Simulation summary

* CuAlTe<sub>2</sub>, freestanding sheet, +6% in-plane uniaxial strain perpendicular to the shortest lattice vector, other dimensions fixed: PW91 reciprocal of the direction-averaged inverse hole effective mass 0.406 m_e, strain energy 22.73 meV per atom
* Pb2SnTiO6 [P4/mmm]: r2SCAN calculated band gap E<sub>g</sub> 2.2 eV
* ordered In<sub>0.5</sub>GaAl<sub>0.5</sub>O<sub>3</sub> [R3], +1.5% biaxial (0001) strain at constant perpendicular cell length: HSE06@PBE calculated band gap E<sub>g</sub> 3.7 eV
* SnGe [P63/mmc]: PBE volume per atom 25 Å³ per atom
* Li2TiGeO5 [P4/nmm], at 10 GPa: PET-OMat-S (machine-learned potential) volume per atom 10 Å³ per atom
* BaBiO3 [Pm-3m]: PBE lattice constant a 4.421 Å, density 7.576 g/cm3, average nearest-neighbour interatomic distance 2.394 Å; vs measured: BaBiO3 (orthorhombic): density 7.88 g/cm³
* BaSrTiSnO<sub>6</sub> [F-43m]: PBEsol (remark: doubtful) reciprocal of the direction-averaged inverse hole effective mass 1.062 m_e
* SbF<sub>3</sub> [Fm-3m]: GW (G₀W₀@PBE) calculated minimum direct band gap 4.754 eV
* BaMnCu9P4 [C2/m]: PBE ΔE<sub>f</sub> -0.2 eV per atom
* K<sub>2</sub>CaV<sub>4</sub>O<sub>12</sub> [P4/mmm]: r2SCAN calculated gap between occupied and unoccupied bands at the sampled k-points (may overestimate the band gap, reported as 0 below 0.1 eV) 2.68 eV
* GeSe, freestanding sheet, biaxial in-plane strain ε = +1.6%: LDA electron affinity (EA) 3.7 eV
* KBiO<sub>2</sub> [R-3m]: PBE+D3 effective mass of electrons 0.35 m_e